First-principles data

Q: What does rev-vdW-DF2 give for Si2GeO6 (space group No. 5) (biaxial ε_∥ = +0.8%, (001) plane)?
A: The average electron effective mass is 0.52 mₑ.

Task: estimate the GGA-PBE result for PdNiGeSi (space group Pmc21) (remark: doubtful: it includes the strain energy of another functional's geometry).
Answer: formation energy from the elements -0.41 eV atom⁻¹

Q: What does GGA-PBEsol give for Y2MnTiO6 (space group No. 123) (remark: doubtful)?
A: The spin polarisation near the Fermi level is -32.20 % and the largest single-site spin moment (m_max) is 2.943 μ_B.

Task: estimate the GGA-PBEsol result for Ba2NF (space group No. 164) (biaxial ε_∥ = +4.5%, (0001) plane).
Answer: computed minimum direct band gap 1.444 eV

Q: What does PET-OMat-S (machine-learned potential) give for HfZrVN3 (space group No. 156)?
A: The Voigt–Reuss–Hill shear modulus is 131.6 GPa, the Hill Young's modulus E_H is 332.1 GPa, the elastic constant C11 is 384.4 GPa, the elastic constant C12 is 139.7 GPa, the elastic constant C13 is 165.3 GPa and the elastic constant C33 is 384.5 GPa.

Task: estimate the r²SCAN result for Hf3TiN4 (space group No. 25) (uniaxial strain ∥ [001]: -2.25%, transverse dimensions constant).
Answer: mean distance to the closest neighbouring atom 2.191 angstrom, min. Ti–1NN distance 2.176 angstrom and longest Ti–X distance (X = first-shell neighbor) 2.203 angstrom

Task: estimate the GGA-PBEsol result for a nanosheet of VS2 (lattice parameters set to TaS2 values).
Answer: work function Φ 5.68 eV

Task: estimate the DFT-LDA result for Ta3Ag3Sn2 (space group No. 99).
Answer: crystal density 12.98 g/cm^3, mean distance to the closest neighbouring atom 2.864 angstrom, length of lattice vector a 4.050 angstrom, lattice constant c 8.608 angstrom and ⟨d⟩ from the Ta site to its 12 NNs 2.930 angstrom

Q: What does SevenNet-l3i5 (machine-learned potential) give for Pd5PbGa (space group No. 160)?
A: The min. optical phonon freq. at Γ (imag. as negative) is 46.85 cm-1.

Task: estimate the PBE+D3(BJ) result for Al4TeSe2S (space group No. 156).
Answer: incompressibility 30 GPa

Task: estimate the GGA-PBE result for Bi2O2Te (space group I4/mmm).
Answer: near-Fermi-level density of states (DOS, window half-width ≈ 0.2 eV) 0.048 states/eV per atom

Task: estimate the SevenNet-0 (machine-learned potential) result for SrCa6Sn (space group No. 123).
Answer: elastic constant C44 8.65 GPa

Task: estimate the GFN1-xTB (tight binding) result for W2Mo2S3Se5 (space group No. 6) (+2.4% biaxial strain parallel to (001), zero out-of-plane strain).
Answer: average electron effective mass 0.77 mₑ

Q: What does HSE give for a sheet of Mg2SiSe6S (+1.5% biaxial strain in its plane) (remark: doubtful: the cells may differ in a second way, such as a distortion that only some of them made, so their differences needn't come from the stated change)?
A: The E_vac − E_VBM is 6.69 eV.

Task: estimate the GGA-PBE result for Sr2CP2Cl2 (space group No. 12) (biaxial ε_∥ = -3%, (001) plane).
Answer: length of lattice vector a 8.496 angstrom, lattice constant b 5.065 angstrom, lattice constant c 9.081 angstrom, crystal density 2.817 g/cm^3, mean distance to the closest neighbouring atom 2.391 angstrom and min. P–1NN distance 1.643 angstrom

Task: estimate the PET-OMat-S (machine-learned potential) result for YAg2B2C (space group I4/mmm) (remark: without LO-TO splitting).
Answer: highest-frequency Γ mode without LO–TO splitting 1455 cm-1

Task: estimate the r²SCAN result for Ru7Co (space group Pmmm).
Answer: near-Fermi-level density of states (DOS, window half-width ≈ 0.2 eV) 1.077 states/eV per atom, spin polarisation near the Fermi level -9.92 % and largest single-site spin moment (m_max) 1.835 μ_B

Q: What does DFT-LDA give for Ti5AlI2 (space group I4/mmm) (-2% uniaxial strain along [001])?
A: The volume is 20.5 Å3/atom.

Q: What does AM05+SOC give for SnGe (space group No. 186) (remark: doubtful: it includes the strain energy of another functional's geometry)?
A: The formation energy from the elements is 0.05 eV atom⁻¹.

Task: estimate the rigid-ion Morse (force field) result for SrCaTi2O6 (space group No. 121).
Answer: volume 11.7 Å3/atom

Q: What does GGA-PBE give for Al4P2BiSb (space group No. 25) (remark: doubtful: the gap is so narrow that the bands may be inverted)?
A: The average electron effective mass is 0.11 mₑ.

Q: What does SevenNet-l3i5+D3(BJ) (machine-learned potential) give for Ga3AlPAs3 (space group No. 8) (biaxial ε_∥ = +0.8%, (010) plane)?
A: The volume is 22.3 Å3/atom.

Task: estimate the LDA (VWN) result for Fe2MnPt3Ni2 (space group No. 65).
Answer: net spin moment 1.37 μB per atom

Q: What does r2SCAN+rVV10 give for WMoSe2Te2 (space group No. 187)?
A: The computed minimum direct band gap is 0.930 eV.